Calculated properties

crystal; case; theory; remark; net spin on the atom (in its Voronoi cell) [electrons]; net s spin on the atom (in its PAW sphere) [electrons]; net p spin on the atom (in its PAW sphere) [electrons]
zincblende SiGe; complex formed by a P dopant on a Si site and a H interstitial defect, an ordered alloy, charge +1, spin 1/2, about C3v symmetry, nucleus: Si with 4 Ge at 2.39 to 2.40 Å, 5.79 Å from the atom with the most spin, mean of 3 alike; HSE; this charge is never the stable one; 0.021; 0.003; 0.007